Computed values

DFT-HSE06 predicts that Bi substituting for Se (site 2 of 3) in Cd6S2Se3Te (Cm) (1 in 9) (remark: doubtful: it includes the strain energy of another functional's geometry) has a substitution energy of 2.62 eV. DFT (LDA) predicts that the point defect Va<sub>In</sub> (q = 0) (site 1 of 2) in rhombohedral YIn<sub>3</sub>Te<sub>4</sub> (R-3m) (32-atom supercell, referenced to the pure elements) (remark: doubtful: it includes the strain energy of another functional's geometry) has a defect formation energy of 1.29 eV. DFT-r2SCAN gives a (100) thin film of Au<sub>6</sub>AgIn<sub>2</sub> (approximately 9 Å thick) a work function of 4.48 eV. DFT-PBEsol gives cubic NiAg<sub>7</sub>Al<sub>8</sub> (Pm-3m) a volume of 15.5 Å³ per atom. SevenNet-0 (machine-learned potential) predicts that BaSr5Ti4O14 (Cmmm) has a transverse speed of sound in a polycrystal of 3.550 km/s and an elastic Debye temperature of 495.6 K. vdW-DF3-opt1 predicts that the (100) surface of BaCuAlSi2 (I-4m2) (6.5 Å film) has a calculated band gap of 0.00 eV. DFT-r2SCAN gives the point defect Va<sub>Ni</sub> (q = 0) (site 4 of 4) in monoclinic MgZr<sub>3</sub>Ni<sub>8</sub> (Cm) (36 atoms per supercell) a largest shift of a host atom of 0.088 Å. DFT-r2SCAN gives AgGaSe2 (Pna21) a mean electron mass of 0.10 electron masses.